DFT results

- ordered Sn<sub>0.25</sub>Ge<sub>0.375</sub>Si<sub>0.375</sub> (P1, #1): DFT (PBEsol) unit-cell edge length a 4.103 Å, cell length b 7.110 Å, lattice constant c 13.57 Å
- YNbO<sub>4</sub> (yttrium niobate) (P2/c, #13), substitutional Ca on the Y site (CaY), 1-in-4 replacement: DFT (PBEsol) unit-cell edge length a 5.087 Å, cell length b 5.416 Å, lattice constant c 5.303 Å, mean distance between the dopant and its 8 nearest neighbours 2.410 Å, lattice volume change on a per-atom basis 0.904 %